DFT results

The (010) facet of La₃SnSb₂ (Immm, no. 71) (9.7 Å thick layer) was studied in HSE12s (remark: doubtful: it includes the strain energy of another functional's geometry), where its surface energy γ equals 0.55 J/m².